Simulation summary

formula; space group; system; theory; remark; result
bare Ru(0001); -; "surface Ru atom (bonded to 9 Ru, and to 2 C of the adsorbate; 0.1 Å above the adsorbate-free surface's top heavy atom) beside intact adsorbed RuCpEt(CO)2, coverage 0.99 per nm²"; r2SCAN on r2SCAN+rVV10 geometries; at best metastable, as a reacted form is lower; "Bader charge of Ru (ground state) 0.12 e; Bader charge of Ru (with the core hole, counting its charge) -0.16 e"
tetragonal (P42/nmc) ZrO2 with Nd on 6.25% of the cation sites and compensating vacancies on 1.56% of the O sites; -; clamped to the polar phase's (111) plane at 0% biaxial strain, in its own lowest orientation, one quasi-random Zr30Nd2O63 cell; r2SCAN+rVV10; the tetragonal cell is distorted, and is tetragonal only on average; "mean Born effective charge of Nd 4.13 e; mean Born effective charge of Zr 5.41 e; mean Born effective charge of O -2.71 e"
one Ti atom on suspended graphene with a C mono-vacancy under 6% tensile biaxial strain; -; adsorbed state, relaxed; r2SCAN+rVV10; -; "Bader charge of Ti 1.67 e; Hirshfeld moment of Ti 0.00 μB; net spin moment 0 μB; shortest Ti-C distance 1.95 Å"
hydroxylated α-Al2O3(0001) termination with 15.3 μ-OH/nm²; -; "surface Al atom (bonded to 5 O; 1.4 Å below the adsorbate-free surface's top heavy atom) beside intact adsorbed AlMe, adsorption density 0.73 nm⁻²"; HSE06 ΔSCF on r2SCAN+rVV10 geometries; "its lab check passed, but had no case like this; at best metastable, as a reacted form is lower; a bond of the surface opens"; core-level Al 2p3/2 binding-energy shift (relative to the substrate's own line) 0.45 eV
the aqueous equilibrium [Fe(C6H6O7)(H2O)4]⁺ ⇌ [Fe(C6H5O7)(H2O)3] + H2O + H⁺; -; ligand, in any protonation state: citrate; LC-ωPBE-D3(BJ)/SMD//B3LYP-D4 with no outer waters and a literature proton hydration energy; "the same calculation in ωB97M-V/SMD missed its lab check; the method's mean absolute error on like measurements is 4.1 log units"; pKa at 25 °C -1.9
a-InGaZnO (In:Ga:Zn = 2:1:2); -; "O atom (bonded to 1 In, 1 Ga and 2 Zn; to 1 Ga and 2 Zn without the defect; 2.54 Å from the defect) at interstitial H (charge -1; as H on metal; nearest metals Zn at 1.6 Å, Zn at 1.7 Å, Ga at 2.8 Å, Zn at 3.3 Å and Ga at 3.3 Å)"; LAK on r2SCAN geometries; "such values missed their lab check; a learned potential made the glass; usually not the lowest form at this charge"; quadrupole coupling C_Q of ¹⁷O -3.04 MHz
amorphous InGaZnO4 (a-InGaZnO4); -; "15 O atoms (those within 4 Å of the defect) at an O vacancy holding one H (charge -1; as H on metal; the missing O was bonded to 2 Ga and 1 Zn; nearest metals Ga at 1.6 Å, Zn at 1.6 Å, Ga at 1.9 Å, Zn at 3.6 Å and Ga at 3.8 Å)"; DFT-r2SCAN; "not checked against measurements; a learned potential made the glass; metals trap two of the electrons, and in HSE06 such forms are almost never as stable as charge +1; includes a lasting rearrangement of the glass; without the cell's charged background, about 0.2 eV higher per unit of positive charge"; mean initial-state O 1s binding-energy shift (relative to the same atoms without the defect) -0.14 eV
amorphous SiO2 after drying, with 1.4 free OH/nm² and exposed, strained Si centers; -; "Al atom (in C2H6Al; bonded to 2 C, and to 2 O of the surface) of reacted AlMe3 (split into C2H6Al (on O) and CH3 (on Si)), adsorption density 0.69 nm⁻²"; PBEsol ΔSCF on r2SCAN+rVV10 geometries; "its lab check passed, but had no case like this; one small patch, and a learned potential made the glass; the surface is metastable, as it has a lower form; its calibration, in a metal, may not carry over; other products may be lower"; core-level Al 2p3/2 binding energy (from the vacuum level of the adsorbate-free surface, calibrated to one measured line) 78.93 eV
dissociative attachment process e + SOBr2 → Br⁻ + SOBr in the gas phase; -; -; CCSD(T)//ωB97X-D3(BJ); not checked against measurements; thermochemical threshold energy at 0 K -1.69 eV
tungsten on the Al sublattice at the Σ3 (112)[1-10] symmetric tilt grain boundary in NiAl with the CsCl structure; -; boundary loaded with 1.24 solute atoms per nm²; DFT-PBEsol; not checked against measurements; segregation energy from the same sort of site in bulk NiAl (negative if bound) (most stable site) -0.13 eV
adsorbate-free Mo (110) facet; -; "C atom (in CH3; bonded to 3 H, and to 3 Mo of the surface) of the adsorbed product of the step SiMe3* → SiMe2* + Me* (earlier: SiMe3(NMe2) dissociates at its bond to NMe2), adsorption density 0.89 nm⁻²"; r2SCAN on r2SCAN+rVV10 geometries; the product may have lower forms; "Bader charge of C (ground state) -0.57 e; Bader charge of C (with the core hole, counting its charge) -1.28 e; adsorbate's gain of Bader electrons with the core hole (which overstates the charge transfer) 0.66"
H3PO4-assisted water attack on the H-rich nitride or polysilazane model cluster SiH2(NH2)-NHSiH3 in the aqueous phase with rupture of the Si–N bond; -; 1 M etchant, 3 more waters treated explicitly, associative channel; PBE0-D3(BJ)/SMD//B3LYP-D4; "this method missed its lab check; in ωB97M-V/SMD it lies below a neighboring minimum, so is no barrier from that side"; Gibbs energy of the fourth transition state relative to the separated reactants (H transfer, 25 °C) -32.8 kJ/mol
SiCl2F2 adsorbed at the (011) face of IrSi with Si termination (axis convention b < a < c); -; -; optB88-vdW//rev-vdW-DF2; the same calculation in rev-vdW-DF2 missed its lab check; "adsorption energy (negative if bound) -0.47 eV; formation energy (against HF(g), SiH4(g), HCl(g) and H2(g)) -4.76 eV"
Ta2Be; I4/mcm; -; RPBE; not checked against measurements; "product ρλ of resistivity and mean free path (constant mean free path, along a) 14.0 ×10⁻¹⁶ Ω m²; product ρλ of resistivity and mean free path (constant mean free path, along c) 9.07 ×10⁻¹⁶ Ω m²; product ρλ of resistivity and mean free path (constant mean free path, averaged over directions) 11.8 ×10⁻¹⁶ Ω m²"
amorphous Ga2O3; -; "O atom (neighbours Ga at 1.86 Å (which has 4 O), Ga at 1.92 Å (4 O), Ga at 1.99 Å (5 O); 2.9 Å from the defect) at an O vacancy (charge +1; the missing O was bonded to 3 Ga; nearest metals Ga at 1.7 Å, Ga at 2.0 Å, Ga at 2.3 Å, Ga at 3.3 Å and Ga at 3.3 Å)"; HSE06 on r2SCAN geometries; "not checked against measurements; a learned potential made the glass; this form is never the stable one in HSE06"; "isotropic ¹⁷O hyperfine coupling -64.7 MHz; principal ¹⁷O hyperfine value (smallest in size) -55.1 MHz; principal ¹⁷O hyperfine value (middle in size) -55.5 MHz; principal ¹⁷O hyperfine value (largest in size) -83.6 MHz"
CH3Br adsorbed on Si-terminated C49-TiSi2(021) (axes a < c < b); -; -; r2SCAN+rVV10//rev-vdW-DF2; the same calculation in rev-vdW-DF2 missed its lab check; "adsorption energy (negative if bound) -0.38 eV; formation energy (against CH4(g), HBr(g) and H2(g)) 0.47 eV"
clean TiN(100) slab; -; "C atom (bonded to 3 H and C; one of 2 alike) of intact adsorbed tricarbonyl(2,3-dimethylbutadiene)ruthenium, adsorption density 0.86 nm⁻²"; r2SCAN on r2SCAN+rVV10 geometries; "the hole is probably overscreened in this small cell; a charge-transfer final state, so the main line may lie higher"; "Bader charge of C (with the core hole, counting its charge) -1.10 e; adsorbate's gain of Bader electrons with the core hole (which overstates the charge transfer) 0.62"
Ta at the coincidence interface of Cu(111) with N-terminated WC-type TaN(0001); -; one solute atom per 0.66 nm², matched at 4:3 surface cells, rotated by 30°, TaN strained by -0.6% and -0.6%; DFT-r2SCAN; "not checked against measurements; an idealized interface, with no sites tried inside the TaN; the two sides sheared, so it depends on the coverage; the fracture surfaces are metastable"; free-surface segregation energy from a substitutional site in bulk Cu (negative if bound) (solute on the TaN fracture surface) -3.47 eV
Si; Fd-3m; ordered alloy with B substituting for 1 of 32 Si atoms, Si31B (I-43m), uncharged cell, stretched in the [111] direction with all other strains free to relax; RPBE; -; "true tensile stress (at 15% tensile strain) 18.3 GPa; true tensile stress (at 16.2% tensile strain) 18.8 GPa; true tensile stress (at 16.9% tensile strain) 18.9 GPa"
a free-standing (101) film of 16 cation layers cut from polar orthorhombic (Pca21) Hf0.5Zr0.5O2; -; polar axis c, Hf and Zr in alternate planes, bare; r2SCAN+rVV10; "this method missed its lab check; it may have no barrier to the lower form; only metastable"; "change from the bulk in the spacing between cation layers 13 and 14 (counted from the polarization's positive face) 3.2 %; change from the bulk in the spacing between cation layers 14 and 15 (counted from the polarization's positive face) 6.5 %; change from the bulk in the spacing between cation layers 15 and 16 (counted from the polarization's positive face) -11.6 %"
bulk SiGe (F-43m) in which 3.12% of the silicon sites are occupied by antimony (impurity density 7.3×10²⁰ cm⁻³); -; periodically doped ordered alloy, neutral impurities, r2SCAN cell parameters from before doping, excluding SOC; LAK on r2SCAN geometries; not checked against measurements; Fermi level above the conduction band edge (undoped host with as many electrons in jellium) 0.226 eV
Ta; Im-3m; hop of a single Pd impurity into an adjacent Ta vacancy, hop length 2.86 Å, hop vector (0.5, 0.5, 0.5) in units of the lattice vectors a, b, c; PBEsol + a wind-force scattering model; "the same calculation in r2SCAN missed its lab check; its sign is often wrong in transition metals"; electron-wind coefficient K, the wind's effective charge times the resistivity (negative if pushed along the electron flow) (current along the jump) 42 μΩ cm
aqueous conversion of [Hf(H2PO2)(OH)3(H2O)2] (distorted octahedral, singlet, ligand bound by 1 O) to [Hf(H2PO2)(OH)3(H2O)3] (pentagonal bipyramidal, singlet, ligand bound by 1 O); -; "balanced by liquid water; ligand, in any protonation state: hypophosphite"; r2SCAN-D4/SMD//B3LYP-D4 with no outer waters; not checked against measurements; standard Gibbs energy change at 25 °C 24.1 kJ/mol
Si in place of one Al atom 4.0 Å below the Al-terminated Al3Ti(110) surface; -; -; BEEF-vdW on rescaled rev-vdW-DF2 geometries; the same calculation in rev-vdW-DF2 missed its lab check on pure metals; substitution energy (Si taken from solid Si, Al returned to solid Al) -0.27 eV
gas-phase reaction RhHI2 → RhI + HI; -; -; r2SCAN-D4//PBE0-D3(BJ); "not checked against measurements; a ground state's spin is unsure; spin-orbit coupling is treated only roughly; the program warned about an electronic state"; reaction enthalpy at 298 K 188.5 kJ/mol
single water molecule incorporated molecularly or as two hydroxyl groups in amorphous indium gallium zinc oxide (In:Ga:Zn = 4:2:3); -; charge 0, as two hydroxyls, with O bonded to Zn at 2.02 Å, In at 2.18 Å, In at 2.43 Å, and O bonded to Zn at 2.01 Å, Zn at 2.07 Å, In at 2.42 Å; DFT-r2SCAN; a learned potential made the glass; "highest harmonic wavenumber of the defect's atoms, with the host held 3348 cm-1; mean Bader charge of that O -1.29 e"
GaP(001)-(2×2), H-covered; -; "reaction AsH3(g) + H* → AsH2* + H2(g) (exchange with a surface group; the molecule's H atom bonds to the surface group's H atom, and the rest of the molecule stays on the surface) at a surface P atom, one H per dimer, 1.18 nm² cell"; transition-state theory on RPBE//r2SCAN+rVV10; not checked against measurements; "log10 of the rate of crossing the barrier in s⁻¹ (from the gas at 1 Torr, per free site, 400 °C) -9.1; log10 of the rate of crossing the barrier in s⁻¹ (from the gas at 1 Torr, per free site, 550 °C) -6.9; log10 of the rate of crossing the barrier in s⁻¹ (from the gas at 1 Torr, per free site, 700 °C) -5.4"
electron-impact ion-pair formation from gas-phase NCl2Br giving NCl2⁺ and Br⁻; -; -; CCSD(T)//ωB97X-D3(BJ); not checked against measurements; thermochemical threshold energy at 0 K 7.78 eV
hydroxylated monoclinic HfO2(-111), with 2.3 terminal OH and 2.3 bridging OH per nm²; -; "F atom (bonded to W, and to Hf of the surface; one of 3 alike) of intact adsorbed WF6, coverage 0.76 per nm²"; r2SCAN+rVV10; -; "bond length F-W 2.15 Å; bond length F-Hf (to the surface) 2.14 Å; height above the adsorbate-free surface's top heavy atom -0.2 Å"
interstitial O at the Σ7 (321)[-111] symmetric tilt grain boundary in CsCl-type RuAl; -; boundary loaded with 1.0 solute atoms per nm²; RPBE; not checked against measurements; segregation energy from the same sort of site in bulk RuAl (negative if bound) (most stable site) -1.04 eV
gas-phase ion-pair formation e⁻ + SnH2(OMe)2 → SnH(OMe)2⁺ + H⁻ + e⁻; -; -; r2SCAN-D4//ωB97X-D3(BJ); not checked against measurements; thermochemical threshold energy at 0 K 9.65 eV
layered hexagonal polymorph of Al0.75Sc0.25N (kept unbuckled) containing 2.08% zinc in its cation sublattice and 2.08% oxygen in its anion sublattice; -; stress-free, Al35Sc12ZnN47O SQS supercell, one configuration; r2SCAN+rVV10; -; "effective coordination number of Al 4.6; mean bond length of Al 1.967 Å; effective coordination number of Sc 4.9; mean bond length of Sc 2.101 Å; effective coordination number of Zn 4.3; mean bond length of Zn 2.049 Å"